compound, system, method, remark, theoretical gap of the cell at Γ (before the molecule comes) [eV], "theoretical gap of the cell at Γ (with the molecule beside it, before it reacts) [eV]"
"B/P co-doped amorphous silica (3 B and 2 P per 14 Si, Si28B6P4O75 supercell)", "reaction B-O + HBr → B-Br + H-O of one molecule with one B-O bond, B–O scission at a site chosen as representative, 1.36 Å bond, target B bound to 3 O, leaving-group O shared by 1 B and 1 Si with a bridging angle of 137°", PBE0-D3(BJ) on r²SCAN+rVV10 geometries, the glass is a bond-switching model, 7.73, 7.61